Calculated properties

* BP in F-43m, Ti on B's site at the coherent twin boundary on (111), a rotation twin, charge +1, relative to its site in the bulk on the polar fault's lower-energy side: PBEsol on rescaled r²SCAN geometries (VASP) (remark: not checked against measurements; uncertain by about 0.005 eV from the potential step across the fault) relative energy of the site in a hexagonally stacked layer 1.0 Å from the fault centre towards the anion-terminated face 0.180 eV, site energy ΔE in a cubic stacking environment, 1.6 Å from the centre of the planar defect towards the cation-terminated face -0.227 eV
* hexagonal CdSe in #186, interstitial Cu at the I2 stacking fault on (0001), +1 charge state, referenced to its preferred bulk site on the energetically favored side of the polar fault: r²SCAN (VASP) (remark: not checked against measurements; uncertain by about 0.01 eV from the potential step across the fault) site energy at 2.5 Å from the fault center toward the anion face, next to 3 Se and 1 Cd 0.503 eV, relative defect energy ΔE at a site neighbouring 3 Se, 3.0 Å from the fault mid-plane on the cation-face side 0.044 eV, site energy at 3.9 Å from the fault center toward the anion face, next to 3 Se 0.005 eV, site energy at 5.3 Å from the fault center toward the anion face, next to 3 Se 0.025 eV, relative defect energy ΔE at a site neighbouring 3 Se, 5.4 Å from the fault mid-plane on the cation-face side 0.073 eV, relative defect energy ΔE at a site neighbouring 3 Se, 6.7 Å from the fault mid-plane on the cation-face side 0.052 eV
* cubic C in #227, Se on C's site at the intrinsic stacking fault on (111), charge q = 0, vs. the same site in the bulk crystal: HSE06 on r²SCAN geometries (VASP) (remark: not checked against measurements; a lower structure may be missing) E$_{site}$ at d = 0.3 Å from the fault center (hexagonal layer) -0.706 eV, E$_{site}$ at d = 1.8 Å from the fault center (hexagonal layer) -0.422 eV
* cubic GaSb in #216, interstitial Li at the antiphase boundary on (110), +1 charge state, referenced to its preferred site in the bulk: r²SCAN (VASP) (remark: not checked against measurements) E$_{seg}$ (0.0 Å from the fault midplane, coordinated by 2 Ga + 4 Sb) 0.386 eV, E$_{seg}$ (1.0 Å from the fault midplane, coordinated by 1 Ga + 3 Sb) 0.037 eV, E$_{seg}$ (1.1 Å from the fault midplane, coordinated by 3 Ga + 1 Sb) 0.011 eV, E$_{seg}$ (3.2 Å from the fault midplane, coordinated by 4 Ga + 6 Sb) -0.043 eV, E$_{seg}$ (3.3 Å from the fault midplane, coordinated by 4 Sb) 0.212 eV, E$_{seg}$ (5.4 Å from the fault midplane, coordinated by 4 Sb) 0.081 eV
* cubic Au in #225, interstitial O at the intrinsic stacking fault on (111), with respect to its lowest-energy site in the bulk: RPBE on rescaled r²SCAN geometries (VASP) (remark: not checked against measurements) E$_{seg}$ (3.0 Å from the fault midplane, coordinated by 4 Au) -0.015 eV